According to LDA, a two-dimensional crystal of orthorhombic AlClO (space group Pca21) (1 layer) has a me* of 0.52 m₀. According to r2SCAN+SOC, the (11-20) surface plane of rhombohedral BaP2Zr (space group R-3m) (3.9 Å film) has a calculated smallest direct gap of 1.364 eV. According to vdW-DF3-opt2, the (110) surface plane of orthorhombic AgBaSe3Y (space group Cmcm) (8.1 Å film) has an ionisation energy of 4.99 eV. According to HSE03, a neutral vacant Cd site in tetragonal BeCdSe2 (space group P-4m2) (32-atom cell) has a calculated largest spacing between adjacent energy levels near the Fermi level of 1.659 eV, a calculated highest occupied to lowest unoccupied eigenvalue gap of 0.378 eV, a total spin moment per cell of 2 μB and a largest on-site spin moment of 0.254 μB. According to MS0, a neutral native Na interstitial in rhombohedral Bi2NaO6Ru (space group R3) (30-atom cell, from the pure elements) (remark: doubtful: it includes the strain energy of another functional's geometry) has an E_form of -0.51 eV. According to HSE06+D3(BJ), monoclinic S4Sn2Te2Ti (space group C2/m) has a calculated band gap of 0.00 eV. According to HSE06+D3(BJ), a two-dimensional crystal of monoclinic HfS8V2Zr (space group C2/m) (2 layers) has an electron affinity of 5.73 eV. At the LDA level, an Al-for-In substitution (site 1 of 2) in hexagonal Ag2In (space group P-62m) (1 in 9) (remark: doubtful: the k-mesh, or the interpolation on it, may be too coarse) shows an electronic DOS in a window of about ±0.4 eV centered on the Fermi energy of 0.294 states/eV per atom. At the TPSS level, the (110) surface plane of tetragonal AuC2K (space group P4/mmm) (12.0 Å film) shows an ionisation energy of 4.86 eV. According to r2SCAN+rVV10, the (110) surface plane of orthorhombic GaO4V (space group Cmcm) (4.6 Å film) has a surface energy of 0.91 J/m2. At the PBEsol level, monoclinic AgLa2Zn (space group Pm) shows a cell volume per atom of 26.0 Å3/atom. At the HISS level, Co3NiCu10 (space group C2) shows a calculated band gap of 0.00 eV. At the LDA level, the (11-20) surface plane of rhombohedral AlAs3Ga4N2 (space group R3m) (7.3 Å film) shows a calculated band gap of 1.07 eV. At the r2SCAN level, IrNiSi4 (space group R-3m) shows an a of 3.917 Å, a lattice constant c of 19.22 Å, a mass per unit volume of 7.087 g/cm^3, a ⟨dNN⟩ of 2.362 Å and a minimum nearest-neighbour distance of 2.329 Å. According to PBEsol, orthorhombic AlGaN3Y (space group Imm2) has an ω_max(Γ) of the simulation cell of 678.0 cm-1. At the PBEsol level, rhombohedral Co3PtRh (space group R3m) shows an electronic DOS in a window of about ±0.2 eV centered on the Fermi energy of 1.252 states/eV per atom, a spin polarisation of the electronic states near the Fermi level of -31.22 %, a Voigt–Reuss–Hill shear modulus of 120.7 GPa, an isotropic Young's modulus in the Voigt–Reuss–Hill (VRH) scheme of 311.4 GPa, an elastic constant C11 of 459.5 GPa and an elastic constant C12 of 166.3 GPa. At the HSE06 level, a neutral vacant Au site (site 2 of 3) in rhombohedral Au4Ba3 (space group R-3) (28-atom cell, Au-rich) (remark: doubtful: it includes the strain energy of another functional's geometry) shows an E_form of 0.70 eV. At the r2SCAN level, a neutral Nb-on-Co antisite in Heusler NbCo2Al (space group Fm-3m) (32-atom cell) (remark: doubtful) shows a spin polarisation of the electronic states near the Fermi level of 59.12 %. At the r2SCAN level, the (001) surface plane of monoclinic In6NiRh5 (space group P2/m) (20.5 Å film) shows a surface energy of 1.15 J/m2. At the SevenNet-l3i5 (machine-learned potential) level, hexagonal B4LaPrRh6 (space group P6/mmm) shows a cell volume per atom of 13.9 Å3/atom. At the HSE06 level, a neutral Sr vacancy in SrCaNI (space group P-6m2) (32-atom cell, from the pure elements) (remark: doubtful: it includes the strain energy of another functional's geometry) shows an E_form of 4.46 eV. According to HISS, the (110) surface plane of tetragonal Cu2NiPd3 (space group P4/mmm) (4.1 Å film) has a magnetic moment of 0.32 Bohr magnetons per atom. At the HISS level, the (100) surface plane of melilite-type Ba2CuGe2O7 (12.7 Å film) shows a magnetic moment of 0.08 Bohr magnetons per atom. At the BEEF-vdW level, a two-dimensional crystal of monoclinic PtSSe (space group C2/m) (2 layers) shows an electron affinity of 4.88 eV. According to LDA+U, a two-dimensional crystal of trigonal GeI6Mn2 (space group P-31m) (2 layers) (remark: not the ground state) has an electron affinity of 3.64 eV. At the HSE06 level, the (010) surface of GaAl2As2Sb (space group Imm2) (12.4 Å film) shows a surface energy of 0.82 J/m2. At the r2SCAN level, a Li-for-Ge substitution in tetragonal Ge2W (space group I4/mmm) (1 in 18) (remark: doubtful: it includes the strain energy of another functional's geometry) shows a substitution energy of -0.22 eV. According to HISS+SOC, orthorhombic AlBiO4 (space group Cmmm) has a calculated smallest direct gap of 2.463 eV. At the LDA level, cubic N16RuSc15 (space group Im-3m) shows an electronic DOS in a window of about ±0.4 eV centered on the Fermi energy of 0.226 states/eV per atom. According to r2SCAN, a Te-for-Sb substitution in rhombohedral Cs2K2Sb2Zn (space group R-3m) (1 in 8) has an a of 6.366 Å, a lattice constant c of 28.95 Å and a ΔV_atom/V_atom of 1.790 %. According to r2SCAN+rVV10, hexagonal GeHf3Si2Zr3 (space group P-62m) (remark: doubtful: it includes the strain energy of another functional's geometry) has a formation energy from the elements of -0.69 eV per atom. According to RPA@r2SCAN, trigonal Ba2H6Mg (space group P-3m1) has a formation energy from the elements of -0.56 eV per atom.